crystal  symmetry  case  functional  remark  result
In-Ga-Zn oxide (amorphous, 3:1:2 metal atomic ratio)  -  In atom (with a share of the trapped electrons; neighbours O at 2.05, 2.10 and 2.23 Å; nearest metal In at 2.82 Å; 4.08 Å from the defect) at an O vacancy holding one H (charge -1; as H on metal; the missing O was bonded to 3 In and 1 Zn; nearest metals Zn at 1.7 Å, In at 2.1 Å, In at 2.4 Å, In at 2.5 Å and In at 3.5 Å)  LAK ΔSCF on r2SCAN geometries  not checked against measurements; a learned potential made the glass; it may ionize in a larger cell; metals trap two of the electrons, and in HSE06 such forms are almost never as stable as charge +1; without the cell's charged background, about 0.2 eV higher per unit of positive charge  ΔEB(In 3d) with respect to the pristine-film In average -0.62 eV
AlH3(N(CH3)3) adsorbed on Mo(110) precovered with 10.7 F per nm²  -  1.12 nm² cell  rev-vdW-DF2  this method missed its lab check on clean surfaces; the layer rearranges into a higher form than its reference, and a lower one may exist; an adsorbed state may be short-lived; it may split as it lands; the layer has a lower arrangement that the search missed  adsorption energy, with more negative values meaning stronger binding -3.26 eV; ΔE_ads relative to the clean surface (positive = weaker adsorption) 0.28 eV
loss of one Ir atom from Ir(SiH3) to give SiH3 in the gas phase  -  -  r2SCAN-D4//ωB97X-D3(BJ)  not checked against measurements  bond dissociation energy (BDE) at 0 K 3.14 eV
reaction Ti(N(CH3)2)4* → Ti(CH3NCH2)(N(CH3)2)3* + H* on Si-terminated TiSi(210) (axes b < c < a)  -  -  RPBE//rev-vdW-DF2  this method puts whole depositions too far uphill  ΔE_rxn (species adsorbed separately) 0.69 eV
a free-standing (110) film of 7 cation layers cut from zinc blende (F-43m) AlN  -  indexed on a 4.4 × 4.4 × 4.4 Å cell, bare  r2SCAN+rVV10  the same calculation in HSE06 missed its lab check; the k-mesh can miss a band edge  E_vac − E_VBM(bulk) averaged over both surfaces 6.48 eV
adsorbed WF6 on clean Pnma NiSi(010), with b the shortest cell edge  -  coverage 0.89 per nm², intact  rev-vdW-DF2  not checked against measurements; may include a relaxation of the slab itself; partly dissociated, with a bond stretched by over 18%; the thin slab distorts; the surface is metastable, as it has a lower form; at best metastable, as a reacted form is lower in r2SCAN+rVV10  Ead (negative values indicate attraction to the surface) -0.82 eV
beta-ZrSi  Cmcm  r2SCAN structure, axes c < a < b  HSE06 + Boltzmann transport with a constant mean free path  the same calculation in r2SCAN missed its lab check; a component's sign depends on the scattering that is assumed  ordinary low-field Hall coefficient RH for B ∥ a at 295 K (negative for electrons) -13.2 ×10⁻¹⁰ m³/C; initial slope dρ_H/dB of the ordinary Hall resistivity for B ∥ b at 295 K (negative if electron-like) -0.350 ×10⁻¹⁰ m³/C; initial slope dρ_H/dB of the ordinary Hall resistivity at 295 K for B ∥ c (negative if electron-like) -18.8 ×10⁻¹⁰ m³/C; ordinary ⟨RH⟩ (295 K, B → 0, orientation average) -10.8 ×10⁻¹⁰ m³/C
θ-aluminium oxide  -  aluminum–oxygen divacancy, in its lowest form at each charge  HSE06  the supercell may bias an open shell's anisotropy; not checked against measurements  (+1/0) charge transition level above the VBM at -1.5% hydrostatic volume change 0.788 eV; (+1/0) charge transition level above the VBM at +1.5% hydrostatic volume change 0.882 eV; CTL (+1/0) referenced to the valence band edge, -2% in-plane biaxial strain on (001) 0.679 eV; CTL (+1/0) referenced to the valence band edge, +2% in-plane biaxial strain on (001) 1.010 eV; (+1/0) charge transition level above the VBM at -1% strain under uniaxial stress along [100] 0.797 eV; (+1/0) charge transition level above the VBM at +1% strain under uniaxial stress along [100] 0.874 eV